DFT results

[r2SCAN] ruthenium substituted for tungsten at the (112)[1-10] symmetrical tilt grain boundary in C11b-structured WSi2, most stable solute configuration, Γ = 1/0.82 atoms/nm²: shortest Ru-Si distance from the solute = 2.45 Å, shortest Ru-W distance from the solute = 3.07 Å, Bader charge of the Ru solute = -0.71 e, atomic volume of the Ru solute (Voronoi) = 14.3 Å^3
[ωB97M-V//r2SCAN+rVV10] clean (010)-oriented β-Ga2O3 slab, reaction Ga(OCH3)3* + 3 H* (on O) → Ga vacancy holding 3 H + Ga(OCH3)3(g) at a top Ga atom (originally bonded to 3 O), simulation cell with a 1.37 nm² cross-section parallel to the surface (remark: not checked against measurements; the surface is metastable, as it has a lower form): desorption energy (E_des) of the etch product = 5.15 eV
[PBEsol ΔSCF on r2SCAN+rVV10 geometries] bare Ru(0001), Cl atom (in Cl3MoO; bonded to Mo, and to 2 Ru of the surface; one of 2 alike) of the adsorbed product of the step MoOCl4 → MoOCl3* + Cl*, coverage 0.99 per nm² (remark: its lab check passed, but had no case like this; the product may have lower forms): binding energy E_b of the chlorine 2p3/2 level with respect to the Fermi energy after calibration to one experimental line = 198.77 eV
[r2SCAN] a-InGaZnO4 at a low density of 5.53 g/cm³, In atom (bonded to 5 O; 3.87 Å from the defect) at an O vacancy (charge 0; the missing O was bonded to 3 In; nearest metals In at 1.8 Å, In at 2.3 Å, In at 2.3 Å, Ga at 3.6 Å and Zn at 3.6 Å) (remark: such values missed their lab check, which had only other elements; a learned potential made the glass): ¹¹⁵In NMR quadrupolar coupling parameter C_Q = -174 MHz, electric field gradient asymmetry parameter = 0.67
[rev-vdW-DF2//r2SCAN+rVV10] a-HfO2 slab with 6.7 surface OH per nm², tetrakis(dimethylamido)hafnium adsorbed on a full inhibitor layer of iodoethane (bound by EtI → C2H5* + I*; 1.7 per nm²), cell footprint 1.19 nm² (remark: not checked against measurements; crowded by its periodic images; includes a rearrangement of the surface; one patch of a glass that a learned potential made): E_ads of the molecule (negative = bound) = -0.64 eV
[r2SCAN] CrB-type VB (remark: not checked against measurements): S_F, summed over both spins = 22.9 Å⁻², ⟨v_F⟩ = 4.68 ×10⁵ m/s, DOS at E_F = 0.285 states/(eV atom)
[harmonic transition-state theory on optB88-vdW//rev-vdW-DF2] the reaction Mo(CH3)F5* + H* → MoF5* + CH4* on Mo(111) (remark: the same calculation in rev-vdW-DF2 missed its lab check on barriers; a much lower path may exist; further bonds break past the saddle): common logarithm of the rate constant of the forward reaction in s⁻¹ per site, at 200 °C and unit coverages = 0.4, common logarithm of the rate constant of the forward reaction in s⁻¹ per site, at 300 °C and unit coverages = 2.6, common logarithm of the rate constant of the forward reaction in s⁻¹ per site, at 400 °C and unit coverages = 4.1, log10 of the backward rate constant in site⁻¹ s⁻¹ at 300 °C and unit coverages = -3.8
[r2SCAN+rVV10] amorphous Si2N2O, reaction Si-O + NH3 → Si-NH2 + H-O of one molecule with one Si-O bond, at one 1.67 Å bond picked for a low product, with the attacked Si bonded to 2 O and 2 N, and the leaving O to 2 Si at an angle of 89° to the bond (remark: a learned potential made the glass): zero-point shift in the energy of the molecular precursor state at the bond (free gas and empty glass as reference) = 0.18 eV
[dielectric-dependent range-separated hybrid r2SCAN] Cl on N's site in free-standing monolayer ZrNCl (β): stable defect charge q (E_F = midgap) = 2 e, q_max (stable charge states) = 2 e, minimum stable charge state = 0.00 e
[ωB97M-V without VV10//ωB97X-D3(BJ)] gaseous Ir(thd)(CO), name: carbonyl(2,2,6,6-tetramethyl-3,5-heptanedionato)iridium: μ = 4.32 D
[ωB97M-V/SMD//B3LYP-D4 with 12 explicit outer waters] the aqueous equilibrium [VO2(H2O)4]⁺ + C6H8O7 ⇌ [VO(C6H7O7)(OH)(H2O)]⁺ + 3 H2O, ligand, in any protonation state: citrate (remark: not checked against measurements, and ωB97M-V/SMD's mean absolute error on binding constants is 1.8 log units): log K value for the reaction at 25 °C = 1.4, Δ_rG° at 25 °C = -8.2 kJ mol⁻¹
[optB88-vdW//rev-vdW-DF2] H transfer from adsorbed N2H4 to adsorbed acac, giving Hacac* + NH2NH*, on Rh(211), Hacac: acetylacetone (enol), acac: acetylacetonate (remark: not checked against measurements): reaction energy relative to isolated adsorbed species, without coadsorbate interactions = -0.06 eV
[r2SCAN+rVV10] hydroxylated (101) face of α-cristobalite (SiO2) bearing 4.9 Q³ silanols per nm², etch step (*O)HfF3 + HCl(g) → *OH + HfClF3(g) (HCl breaking the last Hf-O back bond; once the site has reacted with 2 HF; Hf in place of the reacting Si atom; the site also has a dative bond to *OH), computational cell spanning 1.63 nm² in the surface plane (remark: the reference surface relaxed to a lower form; the saddle covers only a later part of the step): calculated electronic band gap of the thin slab in the transition structure, with surface states included = 6.17 eV
[rev-vdW-DF2] Pt substituting for one Pd atom at a depth of 2.3 Å in Pd(111): perpendicular height of platinum measured from the outermost atoms of the clean surface = -2.26 Å, distance of Pt from the ideal lattice position = 0.01 Å, d_min(Pt–Pd) = 2.75 Å, q_Bader(Pt) = -0.13 e, maximum atomic displacement d_max in the host = 0.02 Å
[r2SCAN+rVV10] otherwise H-covered Si(001)-2×1, band of the bend of SiH bonded to Ge and two Si (2 modes per cell) at the reacting site after the step GeH4(g) → GeH3* + H* (at the two atoms of one dimer (bare Si and bare Ge)), 2.4 nm² cell (remark: the product may have lower forms): harmonic frequency ω of the band's lowest-frequency mode = 611 cm⁻¹, max. harmonic freq. in the band = 629 cm⁻¹
[optB88-vdW//r2SCAN+rVV10] a-Al2O3 slab with 7.2 surface OH per nm², reaction O-[C5H15N2Si]* + MoO2Cl2 → O-MoOCl2(O[C5H15N2Si])* at a full inhibitor layer of tris(dimethylamino)(methyl)silane (bound by SiMe(NMe2)3 + H* → SiC5H15N2* + C2H7N; 1.8 per nm²), cell footprint 1.11 nm² (remark: not checked against measurements; one patch of a glass that a learned potential made; other bonds change too; the slab has a lower form): transition-state energy referenced to the reactants at infinite separation = -0.04 eV, surface reaction barrier starting from the adsorbed state = 1.25 eV, energy change of reaction from isolated reactants to adsorbed products = -0.77 eV